Calculated properties

Calculations on Re-doped Σ5 (210)[001] symmetric tilt grain boundary of bcc Mo (solute on the Mo site 1.1 Å away from the interface plane, boundary area of 0.89 nm² per solute atom) with DFT (r2SCAN) (remark: this method missed its lab check) yield a solute binding energy relative to a substitutional site in bulk Mo, negative if bound of -0.31 eV.